α-cristobalite SiO2(101) with 4.9 single silanols per nm², band of the Mo-N stretch of N bonded to two C and Mo (one mode per cell) at the reacting site after the step O-H* + Mo(NtBu)2(NMe2)2 → O-Mo(NtBu)2(NMe2)* + HNMe2, 1.6 nm² cell by DFT-PBEsol (remark: not checked against measurements; the product may have lower forms) -> per-cell infrared absorption intensity for light polarized normal to the surface 1.1 km/mol
bare silicon (001) surface with a 2×1 reconstruction, band of the O-H stretch of OH bonded to Si (one mode per cell) at the reacting site after the step H2O(g) → OH* + H* (at the two atoms of one dimer (bare Si and bare Ge)), 2.4 nm² per periodic cell by rev-vdW-DF2 (remark: not checked against measurements; the product may have lower forms) -> per-cell infrared absorption intensity for light polarized normal to the surface 12 km/mol